Ti(CH3CH(CH2)CH3)(CH3)Cl2* → Ti(CH3)Cl2* + CH3CH(CH2)CH3* on the Al-terminated Al3Ti(110) surface was studied in harmonic transition-state theory on RPBE//rev-vdW-DF2, where its log10(k_f/s⁻¹) at 200 °C equals 9.7, its log10(k_f/s⁻¹) at 300 °C equals 10.4, its log10(k_f/s⁻¹) at 400 °C equals 10.9 and its log10 of the reverse rate constant in s⁻¹ at 300 °C, per site at unit coverages equals 8.2.